When UPt8 in I4/mmm is calculated with r²SCAN, the elongation of the Wulff shape is 1.05, the Wulff shape flatness is 1, the fraction of the Wulff shape covered by the predominant {hkl} family is 40.2 %, the ⟨γ⟩_Wulff is 1.68 J m⁻², the ΔEf (5 nm particle) is -0.224 eV atom⁻¹ and the particle sphericity from the Wulff construction is 0.95.
When Ba2NiO4 in I4/mmm is calculated with r²SCAN, the elongation of the Wulff shape is 1, the Wulff shape flatness is 1.88, the fraction of the Wulff shape covered by the predominant {hkl} family is 50 %, the ⟨γ⟩_Wulff is 0.52 J m⁻², the ΔEf (5 nm particle) is -2.016 eV atom⁻¹ and the contribution of {001} to the surface area of the equilibrium crystal shape (ECS) is 50.4 %.
When PbPt5Si in P4/mmm is calculated with r²SCAN, the elongation of the Wulff shape is 1, the Wulff shape flatness is 1.12, the fraction of the Wulff shape covered by the predominant {hkl} family is 30 %, the ⟨γ⟩_Wulff is 1.44 J m⁻², the ΔEf (5 nm particle) is -0.233 eV atom⁻¹ and the particle sphericity from the Wulff construction is 0.97.
When Au2Pt3 in R-3m is calculated with r²SCAN, the elongation of the Wulff shape is 1, the Wulff shape flatness is 1.07, the ⟨γ⟩_Wulff is 1.352 J m⁻², the ΔEf (5 nm particle) is 0.210 eV atom⁻¹ and the particle sphericity from the Wulff construction is 0.92.